DFT results

InTaF$_{6}$ in R$\bar{3}$m was studied in r²SCAN, where its energy of formation equals -3.13 eV/atom.

When SeO2 (P42/mbc) is measured, the formation enthalpy is -225.39 kJ/mol, or -0.77867 eV/atom (298.15 K, weighted mean of three determinations, combustion calorimetry). Within r²SCAN, SeO$_{2}$ (selenious anhydride) in Ama2 is found to have an energy of formation of -0.69 eV/atom.

Within r²SCAN, SrGe (strontium monogermanide) in P2$_{1}$2$_{1}$2$_{1}$ is found to have an energy of formation of -0.66 eV/atom.

Within r²SCAN, Sc$_{6}$B$_{8}$NF in P3m1 is found to have an energy of formation of -1.27 eV/atom.

Within r²SCAN, Ti7C6 in R-3m is found to have an energy of formation of -0.93 eV/atom.

NiInO$_{3}$ in R3 was studied in r²SCAN, where its energy of formation equals -1.40 eV/atom.

Within r2SCAN+rVV10, TaHS$_{2}$ in R3m is found to have an energy of formation of -1.01 eV/atom.

Within r²SCAN, Li$_{6}$Be$_{2}$O$_{5}$ in C2 is found to have an energy of formation of -2.23 eV/atom.

Within r2SCAN+rVV10, GaAl3Te6 in P21 is found to have an energy of formation of -0.48 eV/atom.

Mg4MnNbN6 in C2 was studied in r²SCAN, where its energy of formation equals -0.93 eV/atom.

RbCuAu4 in Cmmm was studied in r²SCAN, where its energy of formation equals -0.17 eV/atom.

InW$_{3}$Te$_{3}$ in P6$_{3}$/m was studied in r²SCAN, where its energy of formation equals -0.10 eV/atom.

Within HSEsol, TlAg$_{16}$Al$_{7}$B$_{8}$Se$_{32}$ in P$\bar{4}$ is found to have an energy of formation of -0.42 eV/atom.

Within r2SCAN+rVV10, LiLaBi$_{4}$O$_{12}$ in P2$_{1}$/m is found to have an energy of formation of -1.43 eV/atom.

Within r2SCAN+U, BaThO$_{3}$ (barium thorium oxide) in Pnma is found to have an energy of formation of -3.72 eV/atom.

Sr$_{16}$LaZr$_{7}$O$_{32}$ in P$\bar{1}$ was studied in r2SCAN0, where its energy of formation equals -3.34 eV/atom.

Within LDA, LaPt$_{3}$Au$_{2}$ in R3m is found to have an energy of formation of -0.66 eV/atom.

Within r²SCAN, Zr$_{2}$Ta$_{4}$C$_{5}$ in C2/m is found to have an energy of formation of -0.79 eV/atom.

V$_{2}$Si$_{4}$O$_{13}$ in C2 was studied in r2SCAN+U, where its energy of formation equals -2.75 eV/atom.

Within r2SCAN+rVV10, Zn$_{2}$Be$_{8}$Se$_{7}$S$_{3}$ in P1 is found to have an energy of formation of -0.98 eV/atom.

Within r²SCAN, Cd4Al6O13 in I-43m is found to have an energy of formation of -2.56 eV/atom.

Tl4Ca8MnTa10NbO39 in P1 was studied in r2SCAN+U, where its energy of formation equals -3.05 eV/atom.

Within r2SCAN+D4, Li4Pt(C6H4O2N)(C6H4O3N)3·4H2O in P1 is found to have an energy of formation of -0.53 eV/atom.

GaB$_{6}$ in C2/m was studied in r²SCAN, where its energy of formation equals 0.08 eV/atom.